First-principles data

a single Hf adatom at an A step (with a square microfacet) of Os(0001) was studied in transition-state theory on RPBE with r2SCAN+rVV10's prefactor (remark: the same calculation in r2SCAN+rVV10 missed its lab check on barriers), where its rate per path of descending the step by a hop (25 °C) equals 1.3 s⁻¹, its rate per path of descending the step by a hop (100 °C) equals 380 s⁻¹, its rate per path of descending the step by a hop (250 °C) equals 240000 s⁻¹ and its rate per path of descending the step by a hop (400 °C) equals 8.6e+06 s⁻¹.
Within HSE06 ΔSCF on r2SCAN geometries, a defect pair of an Y atom occupying a Hf lattice site and a W atom occupying a Hf lattice site in m-HfO2 (charge +1, atom: Y with 7 O at 2.15 to 2.37 Å, part of the defect) (remark: such values missed their lab check, which had only other elements) is found to have a core-level Y 3d binding-energy shift (relative to Y on Hf's site at charge -1) of 0.64 eV.